Computed values

Calculations on Ag7Al3 (Pmm2) with DFT (r2SCAN) yield a nearest neighbours (Ag–Al) of 2.70 Å and a nearest neighbours (Ag–Ag) of 2.84 Å.
With DFT (r2SCAN), we obtain for SrAgSn (Imm2, no. 44) a calculated band gap with spin-orbit coupling of 0.00 eV.